Crystal; Symmetry; Case; Method; Result
Mo₅W₂; R3̄m; -; DFT (r2SCAN); "density ρ 12.79 g/cm3; signed distance to the hull of all other phases (positive above) 2 meV atom⁻¹; cohesion energy 6.30 eV/atom; electronic DOS g(E_F) 0.50 per eV per atom"
LuNi5; P6/mmm; (11-20) surface; DFT (r2SCAN); specific surface energy 2.21 J/m²
rorisite (calcium fluorochloride); -; -; HSE06 with spin-orbit coupling; "electron density-of-states effective mass on the n side 0.64 m₀; calculated E_g^dir − E_g 0.00 eV"
GaZnSr₃; Cmcm; -; r2SCAN+rVV10; total magnetic moment per atom 0.00 μB per atom
In₅Li₂; P4/mbm; -; DFT (r2SCAN); volume per atom 22.8 Å3/atom
Ho3N2Se; P63/mmc; (10-10) surface; DFT (r2SCAN); WF 2.39 eV
Cr₂Sr₃O₇; I4/mmm; -; r2SCAN+U; "largest local moment 1.64 μB; saturation magnetization 0.00 T; energy by which FM order is favored over the best competing order -45 meV per magnetic atom"
Tl₂Te₃O₇; P1̄; -; DFT (r2SCAN); volume per atom 18.5 Å3/atom
lithium tetracyanoborate (LiBC₄N₄); P4̄3m; -; a calculation of effective masses (r2SCAN on HSE06's structure, without spin-orbit coupling); splitting between the top two valence bands at the VBM 0.00 eV
YScSe3; Cmcm; -; DD-RSH-CAM with spin-orbit coupling; calculated DD-RSH-CAM minimum direct gap minus fundamental gap 0.55 eV
Li3Zn; I4/mmm; -; r2SCAN+rVV10; "density ρ 2.21 g/cm3; signed distance to the hull of all other phases (positive above) 32 meV atom⁻¹; cohesion energy 1.70 eV/atom; electronic DOS g(E_F) 0.36 per eV per atom"
RhBiS; P2₁3; -; BSE on r2SCAN; "sulfur K-edge XANES linear dichroic signal 0.00 Mb; energy of the first S K-edge peak below the conduction band minimum (BSE) -0.4 eV"